According to DFT (PBEsol), tetragonal Sr3Ga2O6 (space group I4/mmm) has a theoretical band gap of 1.20 eV.
At the DFT (LDA) level, monoclinic FeCo4Ni8 (space group C2/m) shows a DOS within ~0.4 eV of E_F of 1.215 states/eV per atom, a near-E_F spin polarization of -57.20 % and a largest atomic spin magnetic moment of 2.521 μB.
At the DFT (LDA) level, the (10-10) surface of UCuGa (space group P63/mmc) (7.9 Å film) shows a DOS within ~0.2 eV of E_F of 1.711 states/eV per atom, a near-E_F spin polarization of 34.11 % and a largest atomic spin magnetic moment of 1.510 μB.
At the hybrid DFT (HSE06) level, the (001) facet of monoclinic KNaZnSe2 (space group C2/c) (10.8 Å film) shows a theoretical smallest valence-to-conduction band gap at the same k-point of 2.845 eV.
At the DFT (r2SCAN) level, monoclinic Zr3PdPt3As4 (space group Cm) shows a hole effective mass (harmonic mean over directions) of 0.321 m_0 and a mixing energy relative to Zr3Pt4As4 and Zr3Pd4As4 in the I-42m structure of -0.397 meV/atom.
According to DFT (r2SCAN), orthorhombic LaFeSi2 (space group Cmcm) has a DOS within ~0.4 eV of E_F of 0.544 states/eV per atom.
According to r2SCAN+rVV10, the (100) facet of tetragonal FeCu8 (space group I4/mmm) (7.6 Å film) (remark: not the ground state) has a total magnetic moment per atom of 0.36 μB/atom.
At the LAK level, Pb_Bi (site 2 of 2) in tetragonal Bi2O2ClBr (space group P4mm) (1 in 8) shows a theoretical largest energy gap near the Fermi level of 2.438 eV and a theoretical E_LUMO − E_HOMO of 0.233 eV.
At the DFT (PBEsol) level, a neutral O vacancy (site 1 of 2) in CaTi4O8 (space group R-3m) (26-atom cell) shows a DOS within ~0.4 eV of E_F of 0.617 states/eV per atom.
At the DFT (PBEsol) level, the (11-20) facet of hexagonal Nb2WCN2 (space group P-6m2) (4.4 Å film) shows a DOS within ~0.2 eV of E_F of 0.713 states/eV per atom.
According to PET-OMat-S (machine-learned potential), trigonal SrSn2Te3 (space group P-3m1) has a c44 of 34.56 GPa, a Hill-averaged Poisson ratio of 0.249, a polycrystalline longitudinal sound velocity of 3.418 km s⁻¹, a S-wave velocity of the polycrystalline material of 1.975 km s⁻¹ and an elastic Debye temperature θ_D of 199.8 K.
According to DFT (r2SCAN), Bi_Ge in trigonal copper germanium selenide (space group P31m) (1 in 6) has an a of 6.888 Å, a lattice parameter c of 6.514 Å, an average nearest-neighbor distance at the 4-coordinate dopant site of 2.830 Å and a volume change per atom of 2.300 %.
At the DFT (PBEsol) level, MnFe2Ni3 (space group P4/mmm) shows a total magnetic moment per atom of 1.29 μB/atom.
At the DFT (PBEsol) level, monoclinic Sr3CaPd4Cu2Ge6 (space group Cm) shows a volume of 20.0 A^3/atom.
At the DFT (r2SCAN) level, a neutral S vacancy (site 5 of 8) in Hf2ZrNbS8 (space group Pm) (24-atom cell) shows a DOS within ~0.4 eV of E_F of 0.446 states/eV per atom.
At the DFT (r2SCAN) level, tetragonal PdCu4Au2 (space group P-4m2) shows a density of 12.11 g/cm³, an average nearest-neighbor distance of 2.568 Å, an average nearest-neighbor distance around Au (CN = 8) of 2.640 Å and an average nearest-neighbor distance around Cu (CN = 8) of 2.622 Å.
At the DFT (r2SCAN) level, the (100) facet of orthorhombic Ba2CaS3 (space group Immm) (8.6 Å film) shows an ionization potential of 4.14 eV.
According to DFT (PBEsol), neutral N_i in rhombohedral CaYTeSe (space group R3m) (28-atom cell, from the pure elements) has a ΔE_f of -1.18 eV.
According to r2SCAN+D3(BJ), monoclinic ZrTi2Sn2Se10 (space group C2/m) has a heat of formation of -0.98 eV per atom.
According to DFT (r2SCAN), hexagonal RuCo4Cu9 (space group P-6m2) has a DOS within ~0.4 eV of E_F of 0.589 states/eV per atom, a near-E_F spin polarization of -32.94 % and a largest atomic spin magnetic moment of 1.965 μB.
At the DFT (r2SCAN) level, Cu_Ir in cubic TiIrCoAl (space group F-43m) (1 in 8) (remark: doubtful: the average over energy may be far from the value at the Fermi level itself, and can even change the other way) shows a near-E_F spin polarization of 60.83 %.
At the DFT (LDA) level, BiSO3F (space group P21/m) (remark: doubtful: it includes the strain energy of another functional's geometry) shows a heat of formation of -1.78 eV per atom.
At the hybrid DFT (HSE06) level, tetragonal Y2ZrSb3 (space group I4/mmm) shows a DOS within ~0.2 eV of E_F of 0.308 states/eV per atom.
According to r2SCAN+D3(BJ)-ATM, Bi_Hf (site 4 of 4) in trigonal ordered HfS1.5Se0.5 (space group P3m1) (1 in 12) has a theoretical largest energy gap near the Fermi level of 0.820 eV and a theoretical E_LUMO − E_HOMO of 0.000 eV.